* C4Nb2TaTi [No. 10]: TM electronic density of states near the Fermi level (within about 0.2 eV) 0.335 states/eV per atom
* CoCrMn2 [No. 225], (110) in-plane biaxial strain of +0.8%: r2SCAN electronic density of states near the Fermi level (within about 0.2 eV) 1.074 states/eV per atom, mean carrier speed at the Fermi energy 1.897 10⁵ m/s, DOS spin polarization near EF 68.86 %, largest atomic spin magnetic moment 3.401 μ_B, orbital contribution to the magnetic moment of the most magnetic element 0.010 μ_B, E_strain 0.234 meV/atom
* Sc4PtNi2Al [R-3m], -1.5% biaxial strain in the (0001) plane: PBEsol electronic density of states near the Fermi level (within about 0.2 eV) 0.698 states/eV per atom, E_strain 4.652 meV/atom, mean in-plane stress σ∥ (positive = tensile) -2.968 GPa
* Ba4Ga3Si [No. 25]: LDA electronic density of states near the Fermi level (within about 0.2 eV) 1.063 states/eV per atom